MACE-MPA-0 (machine-learned potential) run on ZnCdAl2Ga2O8 (C2/m) finished: formation energy = -2.1 eV/atom
r2SCAN run on alpha-GeTe (R3m), +1.8% shear strain between [11-20] and [1-100] finished: energy relative to the unstrained cell = 1.029 meV/atom, shear stress = 0.642 GPa
HSEsol run on zinc blende SeZn (F-43m, no. 216), +4.5% [110] uniaxial strain finished: theoretical smallest direct gap = 2.079 eV [experimental value: unstrained SeZn (cubic, F-43m): band gap 2.8 eV]
HSE06 run on BiCuO4 (Cmmm, no. 65), -0.5% equibiaxial strain in (001) finished: lowest optical phonon at the zone centre (negative if imaginary) = -398.9 cm⁻¹
LDA run on Au2STe (Cmc2_1, no. 36) finished: density of states within about 0.2 eV of the Fermi level = 0.298 states/eV per atom
PBEsol run on LaHf2Zn (P4/mmm) finished: lowest optical phonon at the zone centre (negative if imaginary) = 70.73 cm⁻¹, resistivity from phonons at 300 K (in the basal plane) = 31.11 μΩ cm, resistivity from phonons at 300 K (along c) = 56.71 μΩ cm, electron-phonon coupling constant λ = 0.411, electrons' mean free path at 300 K = 5.163 nm
MACE-MPA-0 (machine-learned potential) run on As4NbS4Ta3 (Pm, no. 6) finished: formation energy = -0.5 eV/atom
r2SCAN run on Mg2O7SrTi2 (Imm2, no. 44) finished: volume = 11 Å³/atom
r2SCAN+rVV10 run on Ni2Cd3 (P-3m1) finished: density of states within about 0.2 eV of the Fermi level = 0.554 states/eV per atom
optB88-vdW run on LaO2 (Amm2, no. 38) finished: theoretical smallest direct gap = 2.751 eV
HSE06 run on CaO4Ru (I4_1/a, no. 88), +0.5% equibiaxial strain in (001) (remark: without LO-TO splitting) finished: highest zone-center phonon = 872 cm-1
PBEsol on HSE06 bands + SOC run on KLiMgTe2 (I-4m2, no. 119) finished: electron mobility at 300 K (mean over directions) = 108.1 cm²/(V s), electron mobility at 300 K (in the basal plane) = 113.7 cm²/(V s), electron mobility at 300 K (along c) = 96.90 cm²/(V s)
HSE06 run on Cu2La4O (I4/mmm, no. 139) (remark: without LO-TO splitting) finished: highest zone-center phonon = 331 cm-1
r2SCAN run on GeMo3 (P4/mmm, no. 123) finished: density = 9.834 g/cm³, mean distance to the nearest neighbour = 2.708 Å, lattice constant a = 4.297 Å, lattice constant c = 3.297 Å, mean distance from the Mo site to its 12 nearest neighbours = 2.818 Å [experimental value: GeMo3 (cubic, Pm-3n): density 9.7 g/cm³]
PBEsol run on CNbRuTa (P-6m2, no. 187) finished: formation energy = -0.4 eV/atom
HSE06 run on F6FeIn (P-1, no. 2), -1.5% [11-20] uniaxial strain finished: magnetic moment = 0.0 μB/atom
r2SCAN run on RbKBr2F2 (Cmcm), -1.5% biaxial strain in the (100) plane finished: longest distance from F to its first shell of neighbours = 2.848 Å, strain normal to the (100) plane = 1.036 %
r2SCAN run on CdLa2Zn (Pmm2, no. 25), at the lattice parameters of La2ZnIn finished: density of states within about 0.2 eV of the Fermi level = 1.068 states/eV per atom, mean Fermi velocity = 2.826 10⁵ m/s, Drude plasma energy (mean over directions) = 3.477 eV, resistivity times mean free path, ρλ (mean over directions) = 16.11 10⁻¹⁶ Ω m²
PBEsol run on C2GeSi2Sn (P3m1, no. 156) finished: lowest optical phonon at the zone centre (negative if imaginary) = 90.34 cm⁻¹, resistivity from phonons at 300 K (in the basal plane) = 27.38 μΩ cm, resistivity from phonons at 300 K (along c) = 51.95 μΩ cm, electrons' mean free path at 300 K = 9.836 nm
HSE12s run on Ge2Si3Sn (I-4m2, no. 119), at a pressure of 1 GPa finished: theoretical band gap = 0.7 eV
r2SCAN run on Cd2S2Se3Zn3 (R3m, no. 160) finished: formation energy = -0.8 eV/atom
r2SCAN run on Pb2SSe2Sn2Te (Cm, no. 8), +0.8% [010] uniaxial strain finished: energy relative to the unstrained cell = 0.313 meV/atom, uniaxial stress, positive in tension = 0.422 GPa
PET-OMat-S (machine-learned potential) run on GaIr2Ni (P4/mmm, no. 123) finished: lowest optical phonon at the zone centre (negative if imaginary) = 54.72 cm⁻¹
PBEsol run on Co3Mn4Ni (P4/mmm, no. 123) finished: magnetic moment = 2.1 μB/atom